First-principles data

L10 VPt(101) surface (11.0 Å slab) was studied in HSE06 hybrid DFT, where its calculated E$_{gap}$ equals 0.00 eV.
Within DFT (PBEsol), Sc$_{2}$IrPt$_{3}$ (space group R$\bar{3}$m) is found to have a calculated E$_{gap}$ of 0.00 eV.
Within DFT (PBEsol), La$_{6}$As$_{2}$SbBiP$_{2}$ (space group C2/m) is found to have a calculated E$_{gap}$ of 0.00 eV.
MgHgS$_{2}$(100) surface (space group Pna2$_{1}$) (14.2 Å slab) was studied in HSE06 hybrid DFT, where its calculated E$_{gap}$ equals 2.54 eV.
MgVO$_{3}$ (space group Cmcm) was studied in HSE06 hybrid DFT, where its calculated E$_{gap}$ equals 4.06 eV.
Within HSE06 hybrid DFT, BaRuV2O8 (space group P-3m1) is found to have a calculated E$_{gap}$ of 0.00 eV.
Within HSE06 hybrid DFT, NbW$_{2}$(010) surface (space group Cmmm) (13.5 Å slab) is found to have a calculated E$_{gap}$ of 0.00 eV.
Within HSE06 hybrid DFT, a (110)-oriented slab of RuNi$_{2}$Cu$_{2}$Al$_{5}$ (film thickness ~8 Å, plane indexed on the ordered lattice, Pt replacing the outermost Al atoms) is found to have a calculated E$_{gap}$ of 0.00 eV.
Within HISS, AgCd$_{2}$GaSe$_{4}$(100) surface (space group I$\bar{4}$2m) (12.0 Å slab) is found to have a calculated E$_{gap}$ of 2.07 eV. Measurements on bulk AgCd2GaSe4 (phase not stated) find a band gap of 1.74 eV (77 K, approximate value).
Ni$_{2}$CuAl$_{4}$(11$\bar{2}$0) surface (space group R$\bar{3}$m) (10.1 Å slab) was studied in HSE06 hybrid DFT, where its calculated E$_{gap}$ equals 0.00 eV.
Within HSE06 hybrid DFT, SrH2F4 (space group Fddd) is found to have a calculated E$_{gap}$ of 9.66 eV.
SnHgS$_{2}$(11$\bar{2}$0) surface (space group P$\bar{3}$m1) (5.4 Å slab) was studied in HSE06 hybrid DFT, where its calculated E$_{gap}$ equals 1.51 eV.
Within HSE12s, Mg$_{3}$Zn$_{9}$Al$_{2}$ (space group Immm) is found to have a calculated E$_{gap}$ of 0.00 eV.
Within optB88-vdW, Hf$_{2}$PdGe$_{2}$ (space group P4/mbm) is found to have a calculated E$_{gap}$ of 0.00 eV.
Within DFT-LDA, CsRb2In9 (space group I-4m2) (remark: doubtful: the gap is so narrow that the bands may be crossed or inverted) is found to have a calculated E$_{gap}$ of 0.05 eV.
Within BEEF-vdW, CdScBi (space group P4/nmm) is found to have a calculated E$_{gap}$ of 0.00 eV.